Simulation summary

According to DFT-r2SCAN, bismuth titanium nitride (BiTi₃N₃) (P4/nmm) (without spin polarization) has an average volume per atom of 13.8 Å3/atom. At the r²SCAN+U level, copper manganese scandium oxide (Cu₅MnSc₆O₁₃) (P6̄m2) shows an average volume per atom of 12.5 Å3/atom. At the r²SCANh level, Gd2Nb2O7 (Fd-3m) shows an average volume per atom of 12.8 Å3/atom. According to DFT-PBEsol, technetium manganese carbide (TcMn₂C) (Pnma) has an average volume per atom of 9.8 Å3/atom.